vanadium sulfide (V$_2$S$_3$) in R$\bar{3}$c was studied in HISS, where its calculated bandgap energy equals 0.00 eV.

Within LAK, MoTi$_2$Al$_3$ intermetallic in Pm is found to have a calculated bandgap energy of 0.00 eV.

The (100) surface plane of tetragonal FeIrPt6 in I4/mmm (9.6 Å film) was studied in HISS, where its calculated bandgap energy equals 0.00 eV.

Within hybrid DFT (HSE06), the (110) surface of Zr2AgIn in P4/mmm (6.6 Å film) is found to have a calculated bandgap energy of 0.00 eV.

KScRu2O6 in Imm2 was studied in hybrid DFT (HSE06), where its calculated bandgap energy equals 0.00 eV.

Within HSE03, the (110) face of vanadium hafnium tantalum carbide (VHfTaC$_3$) in I4mm (8.8 Å thick film) is found to have a calculated bandgap energy of 0.00 eV.

The (010) face of Pt$_5$Al intermetallic in Cmmm (5.8 Å thick film) was studied in hybrid DFT (HSE06), where its calculated bandgap energy equals 0.00 eV.

Within HISS+SOC, a (100) film of niobium nickel arsenide (NbNiAs) (ca. 9 Å thick) is found to have a calculated bandgap energy of 0.00 eV.

The (110) face of Fe$_6$Co intermetallic in I4/mmm (7.9 Å thick film) was studied in DFT (PBEsol), where its calculated bandgap energy equals 0.00 eV.

Within HISS, the (010) face of CdHg$_4$SeTe$_4$ in Imm2 (9.1 Å thick film) is found to have a calculated bandgap energy of 1.56 eV.

The (010) surface of Y3C in Immm (5.0 Å film) was studied in hybrid DFT (HSE06), where its calculated bandgap energy equals 0.00 eV.

Within DFT (PBEsol), francium rubidium potassium chloride (FrRbK$_2$Cl$_4$) in P2/m is found to have a calculated bandgap energy of 4.65 eV.

A sheet of SbSe$_2$ in R$\bar{3}$m (4L) was studied in HSE06+D3(BJ), where its calculated bandgap energy equals 0.00 eV.

The (010) face of strontium bismuth fluoride (SrBiF$_5$) in C2/c (8.0 Å thick film) was studied in DFT (r2SCAN), where its calculated bandgap energy equals 5.10 eV.

The (100) face of La$_2$Ir$_2$Ni intermetallic in Immm (8.5 Å thick film) was studied in hybrid DFT (HSE06), where its calculated bandgap energy equals 0.00 eV.

The (11$\bar{2}$0) face of strontium tin telluride (SrSn$_2$Te$_3$) in P$\bar{3}$m1 (6.8 Å thick film) was studied in hybrid DFT (HSE06), where its calculated bandgap energy equals 0.60 eV.